formula  case  method  remark  result
amorphous InGaZnO4 of low density (4.75 g/cm³)  O atom (bonded to 2 In and 1 Ga; to 3 In and 1 Ga without the defect; 3.19 Å from the defect) at interstitial H (charge -1; as a hydroxyl; nearest metals Zn at 2.5 Å, In at 2.7 Å, In at 2.7 Å, Ga at 2.9 Å and Ga at 3.6 Å)  LAK on r2SCAN geometries  such values missed their lab check; a learned potential made the glass; it may ionize in a larger cell; metals trap two of the electrons, and in HSE06 such forms are almost never as stable as charge +1; the sign means little, as η is near 1  NQCC C_Q for ¹⁷O -4.32 MHz
non-crystalline In-Zn oxide of metal composition In:Zn = 1:3  O atom (bonded to 1 In and 3 Zn; 3.42 Å from the defect) at an O vacancy (charge +2; the missing O was bonded to 1 In and 3 Zn; nearest metals Zn at 1.7 Å, In at 2.0 Å, Zn at 2.6 Å, Zn at 3.1 Å and Zn at 3.2 Å)  r2SCAN meta-GGA  such values missed their lab check; a learned potential made the glass  NQCC C_Q for ¹⁷O 2.39 MHz; ηQ 0.66
amorphous In-Ga-Zn-O (In:Ga:Zn = 10:1:1)  O atom (bonded to 4 In at 2.15 to 2.24 Å), quenched sample no. 3, free of defects  HSE06 on r2SCAN geometries  such values missed their lab check; a learned potential made the glass  NQCC C_Q for ¹⁷O 2.61 MHz
amorphous In-Ga-Zn-O (In:Ga:Zn = 1:2:1)  O atom (bonded to 3 Ga and 1 Zn; to 2 Ga and 1 Zn without the defect; 2.66 Å from the defect) at interstitial H (charge -1; as a hydroxyl; nearest metals Ga at 2.5 Å, Ga at 2.6 Å, Ga at 2.6 Å, Ga at 2.6 Å and In at 2.6 Å)  HSE06 on r2SCAN geometries  such values missed their lab check; a learned potential made the glass; metals trap two of the electrons, and in HSE06 such forms are almost never as stable as charge +1  NQCC C_Q for ¹⁷O 4.19 MHz
amorphous In-Ga-Zn-O (In:Ga:Zn = 2:1:2)  O atom (bonded to 1 In, 1 Ga and 2 Zn; 3.51 Å from the defect) at an O vacancy (charge +2; the missing O was bonded to 2 In and 1 Zn; nearest metals In at 2.1 Å, In at 2.4 Å, Zn at 2.7 Å, Ga at 3.1 Å and Zn at 3.4 Å)  HSE06 on r2SCAN geometries  such values missed their lab check; a learned potential made the glass  NQCC C_Q for ¹⁷O -1.52 MHz
amorphous In-Ga-Zn oxide (In:Ga:Zn = 5:1:3)  O atom (bonded to 1 In, 1 Ga and 2 Zn; 2.69 Å from the defect) at interstitial H (charge -1; as a hydroxyl; nearest metals Zn at 2.4 Å, In at 2.6 Å, In at 2.7 Å, In at 2.7 Å and In at 2.8 Å)  LAK on r2SCAN geometries  such values missed their lab check; a learned potential made the glass; it may ionize in a larger cell; metals trap two of the electrons, and in HSE06 such forms are almost never as stable as charge +1  NQCC C_Q for ¹⁷O 2.02 MHz
amorphous In2O3  O atom (bonded to 3 In; 2.89 Å from the defect) at an O vacancy holding one H (charge +1; as H on metal; the missing O was bonded to 3 In; nearest metals In at 2.2 Å, In at 2.2 Å, In at 2.3 Å, In at 3.8 Å and In at 3.8 Å)  HSE06 on r2SCAN geometries  such values missed their lab check; a learned potential made the glass  NQCC C_Q for ¹⁷O 5.86 MHz
amorphous In-Ga-Zn-O (In:Ga:Zn = 3:1:1)  O atom (bonded to 2 Ga and 1 Zn; 3.70 Å from the defect) at interstitial H (charge -1; as a hydroxyl; nearest metals Ga at 2.5 Å, In at 2.7 Å, In at 3.0 Å, In at 3.0 Å and In at 3.3 Å)  HSE06 on r2SCAN geometries  such values missed their lab check; a learned potential made the glass; it may ionize in a larger cell; metals trap two of the electrons, and in HSE06 such forms are almost never as stable as charge +1; includes a lasting rearrangement of the glass  NQCC C_Q for ¹⁷O 5.02 MHz
amorphous In-Ga-Zn-O (In:Ga:Zn = 3:1:2)  O atom (bonded to 2 In and 1 Ga; 3.72 Å from the defect) at interstitial H (charge -1; as H on metal; nearest metals Zn at 1.7 Å, In at 2.0 Å, Ga at 2.9 Å, Zn at 2.9 Å and Zn at 3.2 Å)  LAK on r2SCAN geometries  such values missed their lab check; a learned potential made the glass; usually not the lowest form at this charge  NQCC C_Q for ¹⁷O 4.67 MHz
am-Ga2O3  O atom (bonded to 3 Ga at 1.85 to 1.97 Å), quenched sample no. 3, free of defects  HSE06 on r2SCAN geometries  such values missed their lab check; a learned potential made the glass  NQCC C_Q for ¹⁷O 6.13 MHz
amorphous In-Ga-Zn oxide (In:Ga:Zn = 2:2:1)  O atom (bonded to 1 In and 2 Ga; 3.94 Å from the defect) at interstitial H (charge -1; as H on metal; nearest metals Ga at 1.5 Å, Ga at 2.5 Å, In at 2.6 Å, In at 3.0 Å and In at 3.1 Å)  LAK on r2SCAN geometries  such values missed their lab check; a learned potential made the glass; usually not the lowest form at this charge; includes a lasting rearrangement of the glass  NQCC C_Q for ¹⁷O 3.00 MHz
amorphous In-Ga-Zn-O (In:Ga:Zn = 1:3:2)  O atom (bonded to 2 Ga and 1 Zn at 1.86 to 1.98 Å) (the higher in coupling of 2 such), quenched sample no. 4, free of defects  r2SCAN meta-GGA  such values missed their lab check; a learned potential made the glass  NQCC C_Q for ¹⁷O 6.31 MHz; ηQ 0.60
non-crystalline In-Zn oxide of metal composition In:Zn = 1:1  O atom (bonded to 3 In and 1 Zn; 3.63 Å from the defect) at interstitial H (charge +1; as a hydroxyl; nearest metals Zn at 2.3 Å, Zn at 2.5 Å, In at 2.7 Å, Zn at 2.7 Å and In at 2.9 Å)  LAK on r2SCAN geometries  such values missed their lab check; a learned potential made the glass; includes a lasting rearrangement of the glass  NQCC C_Q for ¹⁷O 2.41 MHz
amorphous In-Ga-Zn-O (In:Ga:Zn = 2:1:3)  O atom (neighbours Zn at 1.93 Å (which has 4 O), Zn at 1.96 Å (4 O), Zn at 2.00 Å (4 O), In at 2.29 Å (5 O); 2.48 Å from the defect) at an O vacancy (charge +2; the missing O was bonded to 1 In, 1 Ga and 2 Zn; nearest metals Zn at 2.1 Å, Zn at 2.1 Å, In at 2.4 Å, Ga at 2.6 Å and In at 3.0 Å)  r2SCAN meta-GGA  such values missed their lab check; a learned potential made the glass  NQCC C_Q for ¹⁷O -1.38 MHz; ηQ 0.89
non-crystalline Ga-Zn oxide of metal composition Ga:Zn = 5:1  O atom (bonded to 3 Ga; 2.94 Å from the defect) at interstitial H (charge -1; as a hydroxyl; nearest metals Ga at 2.4 Å, Ga at 2.4 Å, Zn at 2.9 Å, Ga at 2.9 Å and Ga at 3.3 Å)  LAK on r2SCAN geometries  such values missed their lab check; a learned potential made the glass; metals trap two of the electrons, and in HSE06 such forms are almost never as stable as charge +1  NQCC C_Q for ¹⁷O 6.04 MHz
amorphous In-Ga oxide (In:Ga = 1:1)  O atom (bonded to 3 In and 1 Ga; 3.99 Å from the defect) at an O vacancy (charge 0; the missing O was bonded to 1 In and 2 Ga; nearest metals Ga at 1.7 Å, Ga at 1.7 Å, In at 2.5 Å, In at 2.9 Å and Ga at 3.2 Å)  r2SCAN meta-GGA  such values missed their lab check; a learned potential made the glass  NQCC C_Q for ¹⁷O -1.69 MHz; ηQ 0.62